DFT results

a-Ga-Zn-O (cation ratio Ga:Zn = 2:1), O atom (bonded to 2 Ga and 1 Zn at 1.80 to 1.91 Å), melt-quench model no. 4, without defects by HSE06 on r2SCAN geometries (remark: such values missed their lab check; a learned potential made the glass) -> ¹⁷O QCC (C_Q) 4.89 MHz
a-In-Ga-O (cation ratio In:Ga = 1:2), O atom (bonded to 1 In and 2 Ga; 3.22 Å from the defect) at interstitial H (charge -1; as H on metal; nearest metals In at 1.8 Å, Ga at 1.9 Å, Ga at 2.6 Å, In at 2.7 Å and Ga at 3.2 Å) by HSE06 on r2SCAN geometries (remark: such values missed their lab check; a learned potential made the glass; usually not the lowest form at this charge) -> ¹⁷O QCC (C_Q) 4.24 MHz
a-In-Zn-O (cation ratio In:Zn = 5:1), O atom (bonded to 3 In and 1 Zn; 3.57 Å from the defect) at interstitial H (charge +1; as a hydroxyl; nearest metals In at 2.6 Å, In at 2.8 Å, In at 2.9 Å, In at 2.9 Å and In at 3.1 Å) by HSE06 on r2SCAN geometries (remark: such values missed their lab check; a learned potential made the glass) -> ¹⁷O QCC (C_Q) -2.32 MHz
amorphous 2:3:1 indium-gallium-zinc oxide, O atom (bonded to 2 In, 1 Ga and 1 Zn; 2.97 Å from the defect) at an O vacancy (charge +2; the missing O was bonded to 1 In and 2 Ga; nearest metals Ga at 2.2 Å, In at 2.2 Å, Ga at 2.8 Å, Zn at 3.0 Å and In at 3.1 Å) by r²SCAN (remark: such values missed their lab check; a learned potential made the glass) -> ¹⁷O QCC (C_Q) -3.31 MHz, EFG asymmetry parameter η 0.54
amorphous 2:1:3 indium-gallium-zinc oxide, O atom (bonded to 2 In and 2 Zn at 1.88 to 2.16 Å), melt-quench model no. 6, without defects by r²SCAN (remark: such values missed their lab check; a learned potential made the glass) -> ¹⁷O QCC (C_Q) 0.81 MHz, EFG asymmetry parameter η 0.23
glassy Ga$_{2}$O$_{3}$, O atom (bonded to 3 Ga at 1.87 to 1.90 Å), melt-quench model no. 7, without defects by HSE06 on r2SCAN geometries (remark: such values missed their lab check; a learned potential made the glass) -> ¹⁷O QCC (C_Q) 6.67 MHz
amorphous 1:3:6 indium-gallium-zinc oxide, O atom (bonded to 2 Ga and 1 Zn; 3.80 Å from the defect) at an O vacancy holding one H (charge -1; as H on metal; the missing O was bonded to 1 In, 1 Ga and 2 Zn; nearest metals Zn at 1.9 Å, Zn at 2.0 Å, Ga at 2.0 Å, In at 2.2 Å and Zn at 2.8 Å) by HSE06 on r2SCAN geometries (remark: such values missed their lab check; a learned potential made the glass; it may ionize in a larger cell; metals trap two of the electrons, and in HSE06 such forms are almost never as stable as charge +1) -> ¹⁷O QCC (C_Q) 5.00 MHz
amorphous 1:2:1 indium-gallium-zinc oxide, O atom (bonded to 1 In and 2 Ga at 1.83 to 2.28 Å), melt-quench model no. 8, without defects by r²SCAN (remark: such values missed their lab check; a learned potential made the glass) -> ¹⁷O QCC (C_Q) 4.55 MHz, EFG asymmetry parameter η 0.69
a-In-Ga-O (cation ratio In:Ga = 2:1), O atom (bonded to 2 In and 2 Ga; 3.10 Å from the defect) at an O vacancy (charge +2; the missing O was bonded to 2 In and 1 Ga; nearest metals In at 2.2 Å, In at 2.2 Å, Ga at 2.9 Å, In at 3.1 Å and Ga at 3.2 Å) by LAK on r2SCAN geometries (remark: such values missed their lab check; a learned potential made the glass) -> ¹⁷O QCC (C_Q) 4.32 MHz
amorphous Ga-Zn oxide (Ga:Zn = 1:1), O atom (bonded to 1 Ga and 2 Zn; 3.56 Å from the defect) at interstitial H (charge -1; as H on metal; nearest metals Zn at 1.6 Å, Ga at 2.1 Å, Ga at 2.4 Å, Zn at 3.0 Å and Zn at 3.1 Å) by r²SCAN (remark: such values missed their lab check; a learned potential made the glass; usually not the lowest form at this charge) -> ¹⁷O QCC (C_Q) 5.03 MHz, EFG asymmetry parameter η 0.48
amorphous 3:2:1 indium-gallium-zinc oxide, O atom (bonded to 1 In and 2 Ga at 1.82 to 2.10 Å), melt-quench model no. 4, without defects by r²SCAN (remark: such values missed their lab check; a learned potential made the glass) -> ¹⁷O QCC (C_Q) 4.82 MHz, EFG asymmetry parameter η 0.69
a-In-Ga-O (cation ratio In:Ga = 1:5), O atom (bonded to 3 Ga; 2.58 Å from the defect) at an O vacancy holding two H (charge 0; as two H on metals; the missing O was bonded to 3 Ga; nearest metals Ga at 1.9 Å, Ga at 2.0 Å, Ga at 2.1 Å, Ga at 3.7 Å and Ga at 3.9 Å) by r²SCAN (remark: such values missed their lab check; a learned potential made the glass; the sign means little, as η is near 1) -> ¹⁷O QCC (C_Q) 4.01 MHz, EFG asymmetry parameter η 0.99
amorphous Ga-Zn oxide (Ga:Zn = 1:2), O atom (bonded to 1 Ga and 3 Zn; 3.72 Å from the defect) at an O vacancy (charge +2; the missing O was bonded to 3 Zn; nearest metals Zn at 1.8 Å, Zn at 1.9 Å, Ga at 3.0 Å, Ga at 3.1 Å and Ga at 3.2 Å) by r²SCAN (remark: such values missed their lab check; a learned potential made the glass; includes a lasting rearrangement of the glass) -> ¹⁷O QCC (C_Q) -2.81 MHz, EFG asymmetry parameter η 0.71
amorphous In-Ga oxide (In:Ga = 1:1), O atom (bonded to 2 In and 1 Ga; 3.68 Å from the defect) at an O vacancy (charge 0; the missing O was bonded to 1 In and 2 Ga; nearest metals In at 1.5 Å, Ga at 1.8 Å, Ga at 2.5 Å, Ga at 3.0 Å and Ga at 3.6 Å) by LAK on r2SCAN geometries (remark: such values missed their lab check; a learned potential made the glass) -> ¹⁷O QCC (C_Q) 3.81 MHz
amorphous 3:1:1 indium-gallium-zinc oxide, O atom (bonded to 4 Zn; 3.77 Å from the defect) at interstitial H (charge -1; as a hydroxyl; nearest metals In at 2.3 Å, Zn at 2.3 Å, Zn at 2.6 Å, In at 2.7 Å and In at 2.8 Å) by HSE06 on r2SCAN geometries (remark: such values missed their lab check; a learned potential made the glass; it may ionize in a larger cell; metals trap two of the electrons, and in HSE06 such forms are almost never as stable as charge +1) -> ¹⁷O QCC (C_Q) 0.58 MHz
a-Ga-Zn-O (cation ratio Ga:Zn = 5:1), O atom (bonded to 2 Ga and 1 Zn; 1.83 Å from the defect) at interstitial H (charge +1; as a hydroxyl; nearest metals Ga at 2.3 Å, Zn at 2.4 Å, Zn at 2.8 Å, Ga at 3.0 Å and Ga at 3.3 Å) by HSE06 on r2SCAN geometries (remark: such values missed their lab check; a learned potential made the glass) -> ¹⁷O QCC (C_Q) 4.58 MHz
a-In-Zn-O (cation ratio In:Zn = 2:1), O atom (bonded to 3 In and 1 Zn; 3.30 Å from the defect) at an O vacancy holding one H (charge -1; as H on metal; the missing O was bonded to 3 In; nearest metals In at 1.8 Å, In at 2.1 Å, In at 2.7 Å, In at 3.5 Å and In at 3.6 Å) by HSE06 on r2SCAN geometries (remark: such values missed their lab check; a learned potential made the glass; it may ionize in a larger cell; metals trap two of the electrons, and in HSE06 such forms are almost never as stable as charge +1) -> ¹⁷O QCC (C_Q) 1.99 MHz